First-principles data

crystal & symmetry & case & theory & remark & result \\
\hline
Ru & P63/mmc & adsorbed atomic P on the (0001) surface, unreconstructed, with the A step (close-packed, with a square microfacet), on the vicinal (01-19) surface with terraces 10.5 Å wide on average, between A and B steps in turn, one P per 8.1 Å of step, with P at the step, bonded to 2 Ru of the step's foot, 2 Ru of the step's edge and 1 Ru of the terrace & r²SCAN+rVV10 on rescaled PBEsol geometries & not checked against measurements & energy relative to its best terrace site -0.77 eV \\
polar Pca2₁ HfO$_2$ containing Ca on 6.25% of cation sites together with compensating O-site vacancies on 3.12% of O sites & - & film orientation (111), biaxial strain 0%, one Hf$_{30}$Ca$_2$O$_{62}$ SQS, switching path: uniform, polar ↔ spacer layer swap & LDA & not checked against measurements & switching barrier 64.8 meV per formula unit; energy of the reversed state relative to the start, with the dopants left in place 48.1 meV per formula unit; spontaneous polarization (half the charge switched along c) 49.5 μC/cm² \\
bare tetragonal SrTiO3(001), SrO-ended & - & ordered monolayer of the carboxylic acid C5H10O2 (R-COOH → RCOO* + H*, R = butyl, H* on a surface anion) & BEEF-vdW on rev-vdW-DF2 geometries & not checked against measurements; a small difference, which magnifies errors & reaction energy per added molecule (on going from 3.30 to 4.95 per nm², negative if favourable) -1.5 eV \\
amorphous InGaO_x (In/Ga = 2/1) & - & In atom (bonded to 6 O at 2.09 to 2.27 Å), melt-quench model no. 5, without defects & r²SCAN with semicore states & such values missed their lab check, which had only other elements; a learned potential made the glass & quadrupole coupling C_Q of ¹¹⁵In -95 MHz \\
Y at the Σ17 (530)[001] symmetrical tilt grain boundary in body-centred cubic Mo & - & one impurity atom per 0.87 nm² & r2SCAN & only its sign was checked against measurements & Rice-Wang change in the work of separation per solute atom (negative if embrittling) (solute at its most stable site on either fracture surface) -2.14 eV; change in the work of separation per area (solute at its most stable site on either fracture surface) -0.39 J/m² \\
a shorted capacitor of polar (Pca21) Hf0.5Zr0.5O2 (111) between Pt(111) electrodes & - & 6 cation planes thick, ordered alloy, fcc Pt strained to fit the film, abrupt single-domain model, polarization counted from cubic fluorite, with La in place of all the outermost cations and 1/2 O removed for each outermost cation at its top interface, polarized toward the top interface, planes counted from the interface that the polarization points away from & r²SCAN+rVV10 & not checked against measurements; an electrode reconstructed & mean cation Bader charge in cation plane 1 2.63 e; mean cation Bader charge in cation plane 2 2.67 e; mean cation Bader charge in cation plane 3 2.67 e; mean cation Bader charge in cation plane 4 2.67 e; mean cation Bader charge in cation plane 5 2.67 e; mean cation Bader charge in cation plane 6 1.99 e \\
amorphous SiO$_2$ with an amorphous Hf$_{0.5}$Zr$_{0.5}$O$_2$ overlayer & - & Zr atom (bonded to 6 O at 2.03 to 2.63 Å; 4.4 Å from the defect's centre; 6.0 Å into the amorphous Hf0.5Zr0.5O2 from the interface) at interstitial H (charge +1; 4.6 Å into the amorphous Hf0.5Zr0.5O2 from the interface) in a stack & HSE06 & one small model of the interface & intrinsic-atomic-orbital (IAO) charge of Zr (ground state) 1.64 e \\
adsorbate-free Rh (111) facet & - & C atom (in a molecule with no bond to the surface; bonded to 2 H, C and Ga; one of 3 alike) of intact adsorbed GaEt3, θ = 1.01 nm⁻² & RPBE ΔSCF on r²SCAN+rVV10 geometries & not checked against measurements; at best metastable, as a reacted form is lower; a charge-transfer final state, so the main line may lie higher & core-level C 1s binding-energy shift (relative to C bonded to 2 H, C and Ga in gaseous GaEt3, after adding the adsorbate-free surface's work function) -0.89 eV \\
tetragonal rutile SnO$_2$ & - & oxygen-site fluorine neighboring tin-site gallium, charge +1, spin 1/2, about Cs symmetry, nucleus: Sn with 6 O at 2.05 to 2.10 Å, 4.71 Å from the atom with the most spin, mean of 2 alike & DD-PBE0 on HSE06 geometries & the isotropic part lacks core polarization & isotropic ¹¹⁹Sn hyperfine coupling a 19.5 MHz; axial ¹¹⁹Sn hyperfine coupling b (A∥ = a + 2b) -1.28 MHz \\
amorphous In-Zn oxide (In:Zn = 1:5) & - & Zn atom (neighbours O at 1.91, 1.94, 1.98 and 2.00 Å; nearest metal Zn at 2.87 Å; 5.08 Å from the defect) at an O vacancy with one H 2.0 Å away (charge 0; as H on metal; the missing O was bonded to 4 Zn; the metals nearest to the vacant site are Zn at 1.9 Å, Zn at 1.9 Å, Zn at 2.3 Å, Zn at 2.4 Å and Zn at 3.4 Å) & HSE06 on r²SCAN geometries & a learned potential made the glass; it may ionize in a larger cell; this form is never the stable one in HSE06 & net s spin on the atom (in its PAW sphere) 0.005 electrons; net p spin on the atom (in its PAW sphere) 0.005 electrons; net d spin on the atom (in its PAW sphere) 0.002 electrons \\
adlayer of TiCp on Si/Ti-terminated C54-TiSi2(131) (axes a < b < c) & - & lateral cell area: 1.84 nm² & RPBE//rev-vdW-DF2 & not checked against measurements & mean formation energy per adsorbate (0.5 per nm², against Ti(s), CH4(g) and H2(g)) 4.79 eV; mean formation energy per adsorbate (1.1 per nm², against Ti(s), CH4(g) and H2(g)) 4.85 eV; mean formation energy per adsorbate (1.6 per nm², against Ti(s), CH4(g) and H2(g)) 4.88 eV; mean formation energy per adsorbate (2.2 per nm², against Ti(s), CH4(g) and H2(g)) 4.85 eV; mean formation energy per adsorbate (2.7 per nm², against Ti(s), CH4(g) and H2(g)) 4.94 eV; mean formation energy per adsorbate (3.3 per nm², against Ti(s), CH4(g) and H2(g)) 5.15 eV \\
protolytic ligand substitution of Ti(CH$_3$)Cl$_3$(g) with (CH$_3$)$_3$CNH$_2$(g) that produces Ti((CH$_3$)$_3$CNH)Cl$_3$(g) and releases CH$_4$(g) & - & - & ωB97M-V//ωB97X-D3(BJ) & this method missed its lab check on activation energies & activation enthalpy at 298 K (from separated reactants, singlet path) 70.8 kJ/mol \\
ordered In$_{0.25}$Al$_{0.75}$P & P$\bar{4}$3m & aluminum-site germanium, ordered alloy & HSE06 & the host's gap may be too narrow; this method missed its lab check & transition level above valence band (+1/0) 2.10 eV; transition level below conduction band (+1/0) 0.30 eV \\
an As dangling bond (backed by three Ga) with added F near the interface of HfO2 on GaAs(110) & - & 0.9 Å into the GaAs from interface 1, the upper (110) face of GaAs against HfO2 & HSE06 & one site in one model; the site was built around H, so may be tight; a lower structure may be missing; the passivant doesn't stay bonded at the defect; the defect moves or rebonds away from this site; not checked against measurements & passivation reaction energy (negative if exothermic) exchanging atoms with F2 molecules (Fermi level at mid-gap of GaAs) -3.92 eV; passivation reaction energy (negative if exothermic) from HF, releasing 1/2 H2 (Fermi level at mid-gap of GaAs) -1.01 eV \\
amorphous InGaO_x (In/Ga = 1/1) & - & O atom (neighbours Ga at 1.81 Å (which has 4 O), Ga at 1.92 Å (5 O), In at 2.22 Å (5 O); 3.31 Å from the defect) at an O vacancy holding one H (charge -1; as H on metal; the missing O was bonded to 3 In and 1 Ga; nearest metals Ga at 1.5 Å, In at 2.4 Å, In at 2.4 Å, In at 2.5 Å and Ga at 3.6 Å) & LAK on r²SCAN geometries & such values missed their lab check; a learned potential made the glass; it may ionize in a larger cell; metals trap two of the electrons, and in HSE06 such forms are almost never as stable as charge +1; the sign means little, as η is near 1 & quadrupole coupling C_Q of ¹⁷O -5.17 MHz; field-gradient asymmetry η 0.98 \\
amorphous In-Zn oxide (In:Zn = 1:2) & - & O atom (bonded to 2 In and 2 Zn; to 2 In and 1 Zn without the defect; 3.84 Å from the defect) at interstitial H (charge -1; as a hydroxyl; nearest metals Zn at 2.3 Å, Zn at 2.4 Å, In at 2.8 Å, Zn at 3.0 Å and In at 3.0 Å) & LAK on r²SCAN geometries & such values missed their lab check; a learned potential made the glass; it may ionize in a larger cell; metals trap two of the electrons, and in HSE06 such forms are almost never as stable as charge +1 & quadrupole coupling C_Q of ¹⁷O 2.22 MHz \\
gaseous SeCl(NHtBu) & - & name: (tert-butylamido)chloroselenium & binary-encounter-Bethe (BEB) theory on Hartree-Fock orbitals with an ωB97M-V threshold & not checked against measurements & electron-impact ionization rate coefficient (Maxwellian electrons, kT = 2 eV) 5.4e-16 m³/s; electron-impact ionization rate coefficient (Maxwellian electrons, kT = 3 eV) 4e-15 m³/s; electron-impact ionization rate coefficient (Maxwellian electrons, kT = 5 eV) 2.6e-14 m³/s; electron-impact ionization rate coefficient (Maxwellian electrons, kT = 10 eV) 1.3e-13 m³/s \\
c-In$_2$O$_3$ & - & oxygen-site arsenic, charge state +2, total spin 1/2, approximate point group C1 & HSE06 & this charge is never the stable one & net spin on all the As atoms 0.60 electrons; net spin on all the In atoms 0.08 electrons; net spin on all the O atoms 0.32 electrons \\
anatase (TiO$_2$) & - & $\mathrm{Ni_{i}}$ diffusion, path: the lowest for long-range travel, charge +2 & HSE06 & a rival form or path lies close; not checked against measurements & migration volume (positive if pressure raises the barrier) 1.5 Å³ \\
α-cristobalite SiO$_2$(101) slab terminated by 2.4 Me3SiO and 2.4 OH groups per nm² of surface & - & surface Si atom (bonded to O and 2 C, and to C of the adsorbate; 1.3 Å below the adsorbate-free surface's top heavy atom) beside reacted NiCp2 (turned into C11H13Ni (with CH3 from the slab, on Si)), θ = 0.61 nm⁻² & r²SCAN+rVV10 & one of several forms of this termination; other products may be lower & bond length Si-O 1.67 Å; shortest bond length Si-C 1.85 Å; longest bond length Si-C 1.86 Å; bond length Si-C (to the adsorbate) 1.88 Å \\
HfO2 & Pca21 & Si on Hf's site next to interstitial H, charge 0, spin 1/2, about C1 symmetry, nucleus: O with 1 Si at 1.66 Å and 2 Hf at 2.10 to 2.26 Å, 1.66 Å from the atom with the most spin & DD-PBE0 on HSE06 geometries & this charge is never the stable one; the electron may be partly the host's own & isotropic ¹⁷O hyperfine coupling a -38.0 MHz; axial ¹⁷O hyperfine coupling b (A∥ = a + 2b) -8.93 MHz; net spin on the atom (in its Voronoi cell) 0.052 electrons \\
TiO$_2$ in the rutile structure with Y on 1 of the Ti sites and Cl on 1 of the O sites in 16 formula units & - & lowest in energy of the arrangements tried, relaxed to σ$_{ij}$ = 0, Cm space group, indexed on the ideal rutile cell with a ≤ b & LDA & not checked against measurements; the rutile cell can't hold a distortion that may lower it; its symmetry isn't settled & lattice constant a 4.628 Å; lattice constant b 4.628 Å; lattice constant c 2.972 Å; volume per formula unit 31.79 Å³; largest deviation of a cell angle from 90° 2.6 degrees \\
N_O defect near the interface between amorphous HfO$_2$ and the amorphous InGa$_3$Zn$_2$O$_8$ beneath it & - & at a depth of 0.6 Å in amorphous InGa$_3$Zn$_2$O$_8$ from interface 1, with 1 Ga, 1 Hf and 1 Zn nearest neighbors & r2SCAN & one site in one model; a metastable level in HSE06; the glass itself may hold the carrier; the same calculation in HSE06 missed its lab check & transition level above valence band of amorphous InGa3Zn2O8 (0/-1) 1.62 eV \\
Si$_3$H$_8$* → SiH$_3$SiHSiH$_3$* + H* step on Si-terminated NiSi$_2$(111) at a CO precoverage of 7.8 nm⁻² & - & lateral cell area: 1.15 nm² & harmonic transition-state theory on rev-vdW-DF2 & this method missed its lab check on clean surfaces' barriers; the layer has a lower arrangement that the search missed; counts from the reactant's rearranged layer; the top may be too high, as its layer is in a higher form than the reactant's; the layer is metastable & log10 of the reaction probability per collision from the gas (300 °C, if the layer doesn't block it) -5.1 \\